Calculated properties

[r2SCAN meta-GGA] monoclinic Mn1 Ni2 Te3 (No. 11) (remark: the magnetic order is undecided): maximum on-site magnetic moment = 3.85 μ_B, saturation magnetization = 0.00 T, magnitude of the spin polarization at the Fermi level = 0.00 %, energy by which FM order is favored over the best competing order = -3 meV per magnetic atom
[r2SCAN+rVV10] Bi3Se4(0001) deposited on hexagonal NbN(10-11): work of separation (WoS) = 2.67 J/m^2, shortest distance across the interface = 2.61 Å, Φ(film) − Φ(substrate) = 1.23 eV
[r2SCAN+rVV10] KH(100) deposited on SrTiO3(100): work of separation (WoS) = 1.77 J/m^2, shortest distance across the interface = 1.98 Å, dipole-induced potential shift at the interface = -2.26 eV
[r2SCAN meta-GGA] hexagonal Hf1 Mo1 P1 (No. 189): shear modulus G = 129 GPa, Young's modulus E = 322 GPa
[r2SCAN+rVV10] Fe3Si(111) deposited on InN(10-10) (remark: this method failed a lab check: work of separation): work of separation (WoS) = 2.94 J/m^2
[r2SCAN+rVV10] RbYS2(0001) deposited on PbClF(001): work of separation (WoS) = 0.184 J/m^2, shortest distance across the interface = 3.45 Å, dipole-induced potential shift at the interface = -1.94 eV
[r2SCAN+rVV10] Mo0.5W0.5S2 on WSSe: interfacial binding energy (Eb) = 18.0 meV Å⁻², separation between the two sheets = 3.50 Å, interface dipole (ID) = 0.0729 eV
[r2SCAN+rVV10] Pd(111) deposited on BaMg2Sb2(0001) (remark: this method failed a lab check: work of separation): work of separation (WoS) = 2.34 J/m^2